Simulation summary

r2SCAN+rVV10 gives CsLiPuCl4 (space group P21/m, #11) a ΔE to next VB (same spin) of 0.00 eV.
r2SCAN meta-GGA gives Sr3Zn2In2 (space group C2/m, #12) a NN Zn–Zn separation of 2.57 angstrom, a shortest Zn–In bond length of 2.86 angstrom and a shortest Sr–Zn bond length of 3.27 angstrom.
r2SCAN+rVV10 predicts that Y4Bi2S9 (space group P-3c1, #165) has an occupation n_4d per Y atom of 1.7, an occupation n_6s per Bi atom of 2.0, a DOS-weighted average of E − E_VBM over occupied Bi 6s states of -9.82 eV, an occupation n_6p per Bi atom of 2.1, an occupation n_3p per S atom of 4.8 and a DOS-weighted average of E − E_VBM over occupied S 3p states of -2.08 eV.
HSE06 hybrid DFT predicts that NiPd5 (space group P4/mmm, #123) has a calculated bandgap energy of 0.00 eV.
r2SCAN meta-GGA predicts that SrAuAl4 (space group Cmcm) has a reflectance at 450 nm of 63 %, a reflectance at 550 nm of 61 %, a reflectance at 633 nm of 61 % and a reflectance at 650 nm of 61 %.
r2SCAN meta-GGA predicts that Sr2MgPd4P3 (space group P-4m2) has a λ_dip (reflectance) of 440 nm and a dip reflectivity R_dip of 26 %.
HSE06 hybrid DFT gives CsHgZnF6 (space group Imma, #74) a calculated Eg (one spin channel) of 4.76 eV.
r2SCAN meta-GGA predicts that KLu2CuS4 (space group Cmcm) has an average volume per atom of 21.6 A^3/atom.
r2SCAN+rVV10 gives GaRhO3 (space group Cmc21, #36) a dE_g/dP of 10.8 meV/GPa, a calculated bandgap volume deformation potential αV of -0.99 eV, a calculated aV (lowest direct gap) of -0.97 eV and a bulk modulus under hydrostatic loading of 91.1 GPa.
r2SCAN+rVV10 predicts that FrAuNpTe3 (space group Cmcm) has a shortest Au–Te bond length of 2.74 angstrom, a shortest Np–Te bond length of 3.04 angstrom and a shortest Fr–Te bond length of 3.88 angstrom.
r2SCAN meta-GGA predicts that the 119Sn Mössbauer resonance in Zr4SnS8 (space group R-3m, #166) has a Sn Mössbauer isomer shift with respect to CaSnO3 or SnO2 of 3.91 mm/s, a Mössbauer quadrupole splitting of tin of 0.20 mm/s, a principal component of the electric field gradient at the tin site of -2.40 ×10²¹ V/m² and a ηQ(Sn) of 0.00.
r2SCAN meta-GGA gives FeGeP6 (space group C2/m, #12) an ε″ (interband, 0.5 eV) of 4.3, an ε″ (interband, 0.75 eV) of 3.9, an ε″ (interband, 1 eV) of 8.4, an ε″ (interband, 1.25 eV) of 8.2, an ε″ (interband, 1.5 eV) of 9.1 and an ε″ (interband, 2 eV) of 13.